Computed values

With LDA, we obtain for PtAuNi₂Si₂ [P3m1] (-1.5% biaxial strain in the (0001) plane) a relative change in the (0001) interplanar spacing of 2.384 %. Calculations on Pt₃S₂Se₄ [C2/m] (-2.4% uniaxial strain along [010]) with rev-vdW-DF2 yield a density of electronic states g(E) within roughly 0.2 eV on either side of the Fermi level of 0.149 states/eV per atom, an E_strained − E_unstrained of 4.537 meV atom⁻¹ and a uniaxial tensile stress (negative in compression) of -2.936 GPa.